First-principles data

Formula & System & Functional & Remark & Result \\
\hline
Si(100)-(2×1) with H-Si-Si-H surface dimers (one H per dimer atom) & reaction AcOH → OAc* + H* (by O-H scission, opening one of the surface's Si-Si bonds; AcOH = acetic acid), 1.18 nm² cell & r²SCAN+rVV10 & - & length of the new H-Si bond in the product 1.48 Å; length of the new O-Si bond in the product 1.70 Å \\
otherwise bare Si(001)-(2×1) & reaction SiH2Cl* → SiHCl* + H* (decomposition of an adsorbed fragment; the group's H moves to a surface Si atom that is three or more bonds from its site, and its Si atom bonds to a surface Si atom that is two bonds from its site) at the two atoms of one dimer (Ge-SiH2Cl and Ge-Cl), 2.36 nm² cell & r²SCAN+rVV10 & other bonds change too & length of the new H-Si bond in the product 1.49 Å; length of the new Si-Si bond in the product 2.42 Å \\
amorphous SiO₂ surface with an OH density of 4.1 nm⁻² & reaction CHO2* + H2 → HCOOH + H* at a full inhibitor layer of HCOOH (bound by HCOOH + OH* → CHO2* + H2O; 4.1 per nm²), 1.45 nm² cell & r²SCAN+rVV10 & one patch of a glass that a learned potential made; the slab has a lower form & length of the new H-Si bond in the product 1.46 Å \\
Cl-covered Si(001)-2×1, with one C atom just under the site & reaction GeH4(g) + Cl* → H* + GeH3Cl(g) (exchange with a surface group; the two bonds swap partners) at a surface Si atom, 2.36 nm² cell & r²SCAN+rVV10 & - & length of the new H-Si bond in the product 1.48 Å \\
Cl-covered Si0.75Ge0.25(001)-2×1, strained to the lattice of Si (−1.0%) & reaction SiH4(g) + Cl* → H* + SiH3Cl(g) (exchange with a surface group; the two bonds swap partners) at a surface Si atom, 2.36 nm² cell & r²SCAN+rVV10 & one random arrangement of the alloy & length of the new H-Si bond in the product 1.49 Å \\